Computed values

DFT-r2SCAN predicts that a neutral Sr antisite on the Pb site in Sr3PbTe4 in P4/mmm (calculated in a cell of 32 atoms) has a calculated maximum bandgap in the neighbourhood of the Fermi energy of 1.890 eV and a calculated energy gap between occupied and unoccupied states of 1.890 eV. DFT-HSE06 predicts that Ba10Sr5O13Br2 in C2/m (close dopant pair) has a calculated maximum bandgap in the neighbourhood of the Fermi energy of 3.672 eV and a calculated energy gap between occupied and unoccupied states of 0.000 eV. SevenNet-l3i5 (machine-learned potential) gives La2ScZn in P4mm (remark: without LO-TO splitting) a highest phonon wavenumber at q = 0 (without LO–TO splitting) of 182 cm-1. WC predicts that the (010) surface of Au3Cu2In in Cmmm (6.5 Å film) has a vacuum work function of 4.54 eV. DFT-PBEsol predicts that a neutral H interstitial defect in Sr2Au6AgZn in C2/m (vs. pure elements, 30 atoms/cell) has a defect formation enthalpy ΔHf of 0.10 eV. DFT-HSE06 predicts that a Bi-for-Se substitution (next to 3 Li, 2 Mn and 1 Sc) in Li2ScMnSe4 in P2/m (1 out of 16) has an electronic DOS in a window of about ±0.4 eV centered on the Fermi energy of 0.128 states/eV per atom, a spin polarization around the Fermi energy of 74.18 %, a net magnetic moment of the simulation cell (spin only) of 15 μ_B and a highest spin moment of any atom of 4.416 μ_B. DFT-PBEsol gives the (11-20) facet of B5P2AsSb2 in R3m (3.4 Å thick) an ionisation energy of 5.40 eV. DFT-HSE06 predicts that a (100) film of AgCu4Al2 (thickness t ≈ 8 Å (ordered-cell indices)) has an electronic DOS in a window of about ±0.2 eV centered on the Fermi energy of 0.318 states/eV per atom.